PBEsol gives La3NPBi (space group No. 11) a calculated E_gap of 0.00 eV.
TASK gives neutral antisite magnesium on the gallium sublattice in Mg2Ga3AlO8 (space group No. 160) (simulation box of 28 atoms) a net μ_spin per cell of 0.999 μB and a largest on-site spin moment of 0.283 μB.
PBEsol gives platinum-site arsenic in L12 FePt3 (space group No. 221) (1 of 24 replaced) (remark: not the ground state) a substitution energy E_sub of 0.63 eV.
HISS+SOC predicts that a neutral missing oxygen atom (site 1 of 5) in LuScHfO5 (space group No. 36) (simulation box of 32 atoms) has a calculated largest energy gap near the Fermi level of 4.204 eV and a calculated energy of the lowest unoccupied state relative to the highest occupied state of 2.464 eV.